Simulation summary

Compound; Symmetry; System; Theory; Remark; Result
Ti3N; Cmmm, #65; on the lattice of Ti3O; MACE-MPA-0 (machine-learned potential); without LO-TO splitting; highest Γ-point phonon frequency 530 cm-1
Pd3Zn2Sr; P6/mmm, #191; -; SevenNet-l3i5 (machine-learned potential); -; ΔEf -0.63 eV/atom
Al4GeO8; C2/m; -; r2SCAN+D3(BJ)-ATM; -; hole eff. mass (directional harmonic avg.) 4.474 mₑ
GaAlAgKS4; I-4, #82; -; AK13; -; CBM effective mass 0.45 mₑ